First-principles data

r2SCAN+rVV10 run on α-cristobalite SiO2(101) with a single-silanol density of 4.9 nm⁻², band of the bend of OH bonded to Si (mixed with the Si-O stretch of OH bonded to Si; motion of the slab's own bonds; the lower in wavenumber of 2 such; 2 modes per cell) at the reacting site before the step O-HfCl3* + glycol → O-HfCl2(OCH2CH2OH)* + HCl (earlier: HfCl4 binds at O-H and loses Cl as HCl), 1.6 nm² cell (remark: such values missed their lab check in r2SCAN+rVV10; less sure, as it couples to atoms that were held) finished: minimum harmonic wavenumber among the band's modes = 858 cm-1, position of the band's highest-lying mode in the harmonic approximation = 870 cm-1, harmonic infrared absorption frequency for surface-normal polarisation = 869 cm-1, harmonic frequency for in-plane polarization = 859 cm-1
rev-vdW-DF2 run on SiHI2 adsorbed on Ru/Si-terminated CsCl-type RuSi(110) precovered with 12.3 F per nm², 0.97 nm² cell (remark: this method missed its lab check on clean surfaces; the surface itself rearranges; the layer rearranges into a lower form than its reference; the layer has a lower arrangement that the search missed; may include a further rebuilding of the surface) finished: formation energy taking HI(g), SiH4(g) and H2(g) as reference states = -2.65 eV
r2SCAN+rVV10 run on otherwise clean InN(10-10), reaction C2H5* + H* → C2H6(g) (recombinative desorption) at two top atoms that face each other across a trough (In-C2H5 and N-H), 1.61 nm² cell finished: TS distance between the C and H atoms that become bonded = 1.38 Å, TS bond length of the In–C bond that is cleaved = 2.46 Å, TS bond length of the N–H bond that is cleaved = 1.39 Å, lower bound on the TS imaginary frequency = 1433 cm-1
DD-PBE0 on HSE06 geometries run on beta-Ga2O3 (space group C2/m), Be on Ga's site next to Si on Ga's site, charge +1, spin 1/2, on the Ga site with 4 O at a mean 1.84 Å and the Ga site with 4 O at a mean 1.84 Å, about Cs symmetry, nucleus: Si with 4 O at 1.64 to 1.65 Å, part of the defect, 3.22 Å from the atom with the most spin (remark: the isotropic part lacks core polarization) finished: Fermi-contact hyperfine coupling a for silicon-29 = 0.77 MHz, axial component b of the ²⁹Si hyperfine tensor (A∥ = a + 2b) = -0.48 MHz
r2SCAN-D4//ωB97X-D3(BJ) run on gas-phase ion-pair formation e⁻ + Ti(NMe2)3(OSiH3) → Ti(NMe2)2(OSiH3)⁻ + NMe2⁺ (rearranged) + e⁻ (remark: not checked against measurements; a ground state's spin is unsure) finished: thermochemical threshold at 0 K = 9.11 eV
ωB97M-V/SMD//B3LYP-D4 run on Si-Cl scission by HF2⁻ (aq., Si(SiH3)3-Cl cluster for post-halogen-etch Si), 6 further explicit waters, etchant at 1 mol/L, associative path (remark: this method missed its lab check; no saddle was found, so a constrained structure stands in for it) finished: ΔE_el(separated reactants → TS1, Si–F formation + H transfer) = -19.5 kJ mol⁻¹, E_el(TS2, Si–Cl cleavage) − E_el(separated reactants) = -62.5 kJ mol⁻¹
PBEsol ΔSCF on HSE06 geometries run on Si0.75Ge0.25(110)/SiO2 heterostructure with the Si0.75Ge0.25 epitaxially strained to Si, added F atom (bonded to 1 Si at 1.61 Å; 0.3 Å into the amorphous SiO2 from the interface) at a Si dangling bond (backed by two Si and one Ge) with added F (charge 0; 0.3 Å into the Si0.75Ge0.25 from the interface) in a stack (remark: atoms' shifts narrowly missed their lab check; one small model of the interface) finished: F 1s core-level energy below the Si0.75Ge0.25 valence band maximum, with one-point calibration to experiment = 685.25 eV
PBEsol run on cluster of 3 platinum atoms on a bare (10-10)-oriented wurtzite ZnO substrate, lowest form found, unreacted with the surface (remark: the same calculation in r2SCAN+rVV10 missed its lab check; the intact adatom is only metastable; rests on an intact structure that is metastable against reacting with the surface; the flat form isn't level) finished: average adatom–adatom binding energy per atom of the cluster, isolated-adatom reference (positive = attractive) = 1.21 eV, detachment energy of one atom to an isolated adatom = 2.43 eV
rev-vdW-DF2 run on CH3CH(CH3)OH on Mo(110) with 1.8 preadsorbed CH2CHCHCH2 per nm², 1.12 nm² cell (remark: this method missed its lab check on clean surfaces; the layer has a lower arrangement that the search missed) finished: ΔE_ads (negative for stable adsorption) = -0.80 eV, adsorption energy relative to that on the clean surface (positive = destabilized) = 0.23 eV
r2SCAN + transition-state theory run on H_i in a-In-Ga-Zn-O (In:Ga:Zn = 1:2:1), 171-atom sample no. 6 (remark: a learned potential made the glass; not checked against measurements) finished: ratio of proton to deuteron diffusion coefficients at 100 °C = 1.5, ratio of proton to deuteron diffusion coefficients at 200 °C = 1.5, ratio of proton to deuteron diffusion coefficients at 300 °C = 1.5, ratio of proton to deuteron diffusion coefficients at 400 °C = 1.5
optB86b-vdW on r2SCAN geometries run on cubic ZrC (space group Fm-3m, cubic), Cd diffusing interstitially (remark: not checked against measurements) finished: migration barrier in all three dimensions = 3.06 eV, solution energy at the highest saddle point, relative to bulk Cd = 10.88 eV, true interstitial energy above the ground-state configuration on a host lattice site = 1.96 eV, E_m for the direct interstitial mechanism, solute never residing on a host site = 1.10 eV
rev-vdW-DF2 with HSE06 band edges run on tetragonal ordered Mg0.5Zn0.5Se (space group P-4m2, tetragonal), substitutional Fe impurity at the Mg site, an ordered alloy, with the pure elements as reservoirs (remark: not checked against measurements) finished: midgap formation energy = 2.65 eV, q minimizing the formation energy E_f(q) at E_F = E_g/2 above the VBM = 0.00 e
r2SCAN+rVV10 run on hydroxylated h-La2O3(0001) slab carrying 10.0 OH groups per nm², band of the O-H stretch of weakly hydrogen-bonded OH bonded to three La (the lower in wavenumber of 2 such; one mode per cell) at the reacting site before the step O-HfCl3* + H2O → O-HfCl2(OH)* + HCl (earlier: HfCl4 binds at O-H and loses Cl as HCl), 1.2 nm² cell (remark: not checked against measurements; one of several forms of this termination) finished: integrated IR absorption intensity per cell, polarised along the surface normal = 27 km/mol
ωB97X-D3(BJ) run on GaF3 + CH3CH2OH → Ga(CH3CH2O)F2 + HF (gas-phase protonolysis) finished: distance between the Ga and F atoms of the reacting bond in the first reactant = 1.73 Å, Ga–F Mayer bond order in the first reactant (reacting bond) = 1.06, q_Hirshfeld(Ga) in the first reactant = 0.83 e, d(H–O) of the reacting bond in the second reactant = 0.96 Å, MBO of the reacting H–O bond in reactant 2 = 0.98
PBEsol ΔSCF on r2SCAN geometries run on TiN(001)/a-HfO2/a-SiO2/TiN(001) with 1.7 nm⁻² of excess O, O atom (bonded to 2 Si at 1.61 to 1.65 Å with an angle of 144°; 2.7 Å from the defect's centre; 4.7 Å into the amorphous SiO2 from the electrode's outer plane) at N on O's site (2.1 Å into the amorphous SiO2 from the electrode's outer plane) in a stack (remark: atoms' shifts narrowly missed their lab check; one small model of the interface; the stack has a lower, rebuilt form; the shift's zero is unsure by a few tenths of an eV; includes this model's interface dipole) finished: ΔBE(O 1s) vs. the defect-free a-HfO2 average at 3–5.5 Å from the metal = 0.76 eV, O 1s core-level shift in the initial-state approximation, referenced to the average over sites 3–5.5 Å from the metal in defect-free a-HfO2 = -0.51 eV, O 1s core-level shift due to final-state effects, taking as reference the mean line 3 to 5.5 Å from the metal in the defect-free amorphous HfO2 layer = 1.27 eV
r2SCAN on HSE06 geometries run on alpha-Al2O3 (space group R-3c, rhombohedral), substitutional Pb impurity at the Al site, charge 0, spin 1/2, about C3 symmetry, nucleus: Al with 6 O at 1.83 to 2.01 Å, 3.37 Å from the atom with the most spin, mean of 3 alike (remark: the isotropic part lacks core polarization) finished: isotropic hyperfine parameter a for ²⁷Al = -3.56 MHz, ²⁷Al anisotropic hyperfine constant b (A∥ = a + 2b) = 0.42 MHz
DD-r2SCAN run on monoclinic HfO2 (space group P21/c, monoclinic), defect pair of a substitutional Nb impurity at the Hf site and a substitutional Si impurity at the Hf site, net spin 1 μB at charge 0 and 2 μB at charge -1, in a metastable form at charge 0 (remark: such values missed their lab check) finished: vertical emission energy for radiative electron capture at charge state 0 = 0.96 eV, vertical photoionization energy for electron emission from charge state -1 = 2.84 eV
r2SCAN run on oxygen interstitial close to the amorphous HfO2/amorphous InGaZnO4 interface, 3.8 Å into the amorphous HfO2 from interface 1, bonded to 3 Hf at charge +2, bonded to 1 Ga + 2 Hf + 1 In at charge -2 (remark: one site in one model; the defect moves or rebonds away from this site; its depth differs with its charge; the same calculation in HSE06 missed its lab check) finished: thermodynamic transition level ε(0/-2) relative to the valence band maximum of amorphous InGaZnO4 = 1.12 eV
optB88-vdW//rev-vdW-DF2 run on NH3* → NH2* + H* on Ir(211) already carrying 14.6 × 10¹⁴ F adatoms/cm², 1.09 nm² cell (remark: the same calculation in rev-vdW-DF2 missed its lab check on clean surfaces' barriers; the layer rearranges into a lower form than its reference; the layer rearranges into a higher form than its reference, and a lower one may exist; the layer has a lower arrangement that the search missed; the barrier may be too high, as the path starts above the reactants' lowest state; the surface itself rearranges) finished: E_TS − E(separately adsorbed products) = 1.25 eV
r2SCAN+rVV10 run on adsorbed O2 on rutile GeO2(110) after fluorination to 5.6 terminal plus 5.6 bridging F per nm², coverage 0.93 per nm², intact finished: closest-contact distance between adsorbate O and surface F atoms not bonded to each other = 2.94 Å, largest change in O–O bond distance upon adsorption = -0.001 Å
r2SCAN run on Ti3SiC2 (space group P63/mmc), Zn migration by the vacancy mechanism, on Si's site, paired with a vacancy of Si (remark: not checked against measurements; activation energies built on it missed their lab check) finished: activation energy for migration within the (001) plane = 0.81 eV, E_saddle,max (solute hops) − E_min (solute–vacancy pair) = 0.81 eV
r2SCAN with HSE06 band edges run on GeSi3 (space group P-4m2), Ce on Ge's site, an ordered alloy (remark: less sure for a partly filled d or f shell; a charge may not be stable; this method missed its lab check) finished: (1+/0) donor level above the valence band = 0.47 eV, (1+/0) donor level below the conduction band = 0.45 eV, (0/1-) acceptor level above the valence band = 0.55 eV, (0/1-) acceptor level below the conduction band = 0.37 eV
r2SCAN molecular dynamics run on chlorine-terminated silicon (100) in the 2×1 reconstruction (one Cl at each end of every dimer), one impact of a neutral 5 eV Cl atom, incident along the normal, on a line that passes 1.91 Å from Si 1.2 Å below the top and 0.14 Å from Si 2.5 Å below the top, slab at 0 K, depths below the host's highest atom, negative above it (remark: one trajectory, not a mean) finished: potential energy change at 75.3 fs = -0.84 eV, potential energy change at 87.1 fs = -0.48 eV, potential energy change at 101.7 fs = 2.37 eV, potential energy change at 104.7 fs = 2.54 eV, potential energy change at 182.7 fs = 2.47 eV, potential energy change at 224.7 fs = 2.08 eV
r2SCAN on HSE06 geometries run on β-Si3N4 (space group P63/m), Pd on Si's site, charge -3, spin 1/2, about C1 symmetry, nucleus: N with 2 Si at 1.63 to 1.65 Å and 1 Pd at 2.01 Å, 2.01 Å from the atom with the most spin (remark: in a test radical the isotropic part was over 25% off the all-electron value) finished: isotropic ¹⁴N hfcc = 8.51 MHz, ¹⁴N anisotropic hyperfine constant b (A∥ = a + 2b) = 2.37 MHz
r2SCAN on HSE06 geometries run on monoclinic ZrO2 (space group P21/c), Ti on Zr's site next to interstitial O, charge +1, spin 1/2, about C1 symmetry, nucleus: O with 1 O at 1.35 Å and 3 Zr at 2.20 to 2.78 Å, part of the defect and with the most spin (remark: in a test radical the isotropic part was over 25% off the all-electron value) finished: isotropic hyperfine parameter a for ¹⁷O = -69.2 MHz, ¹⁷O anisotropic HFCC A_aniso (A∥ = A_iso + 2A_aniso) = -92.6 MHz
r2SCAN run on wurtzite-type ZnO containing Ga at 12.5% of cation sites and charge-balancing cation vacancies at 6.25% of cation sites, stress-free, one quasi-random Zn39Ga6O48 cell, uniform polarization reversal through the layered hexagonal structure (remark: the same calculation in r2SCAN+rVV10 missed its lab check; real films switch at far lower fields) finished: E_c,int from the path's maximum slope, forward direction = 14.3 MV/cm, E_c,int from the path's maximum slope, backward direction = 12.3 MV/cm
HSE06 on r2SCAN geometries run on non-crystalline In-Zn oxide of metal composition In:Zn = 2:1, O atom (bonded to 1 In and 3 Zn at 1.93 to 2.24 Å), defect-free, quenched sample 6 (remark: such values missed their lab check; a learned potential made the glass) finished: ¹⁷O quadrupolar coupling constant C_Q = 1.23 MHz
r2SCAN+rVV10 run on H-saturated diamond(100)-(2×1) (one H per dimer atom) bearing 2.0 adsorbed HCl per nm², 1.01 nm² cell (remark: a rebuilt layer, which a real surface needn't reach) finished: mean QTAIM (Bader) atomic charge of added H bonded to 1 Cl = 0.33 e, average H–Cl bond length of added H bonded to 1 Cl = 1.298 Å
LAK on r2SCAN geometries run on GaSb (F-43m) with Mg on 3.12% of the Ga sites (5.5×10²⁰ cm⁻³), periodic array of neutral dopants, at the undoped r2SCAN+rVV10 lattice, no spin-orbit coupling (remark: the same calculation in HSE06 missed its lab check) finished: increase in the optical gap ΔE_g,opt = 0.470 eV, hole optical effective mass = 0.337 m_0, unscreened plasma frequency = 1.50 eV
r2SCAN run on hexagonal CdSe (space group P63mc, hexagonal), wurtzite structure, in tension along [10-10], other stresses relaxed finished: tensile Cauchy stress σ at a strain of 15% = 6.60 GPa, tensile Cauchy stress σ at a strain of 17.5% = 7.32 GPa, tensile Cauchy stress σ at a strain of 19.3% = 7.52 GPa, tensile Cauchy stress σ at a strain of 20% = 7.51 GPa, tensile Cauchy stress σ at a strain of 20.6% = 7.44 GPa, tensile Cauchy stress σ at a strain of 21.2% = 7.08 GPa
PBEsol run on cubic Pt (space group Fm-3m, cubic), suspended (111)-oriented film, 0.68 nm in thickness,, 3 atomic layers, with 7.5 F atoms/nm² adsorbed in an ordered layer on the top face (remark: not checked against measurements) finished: fluorine adsorption energy ΔE_ads per adatom (referenced to ½ F2, negative if favorable, without zero-point correction) = -1.98 eV
optB86b-vdW run on bilayer of GaSe-type GaInS2 (S-In-Ga-S from the bottom) on HfSe2 in AbC BccB stacking, sites lettered from the bottom, anions in capitals, strained to a common lattice (remark: not checked against measurements) finished: E_VBM − E_vac (top side) = -5.320 eV, conduction band edge E_c relative to the vacuum level on the upper side = -4.850 eV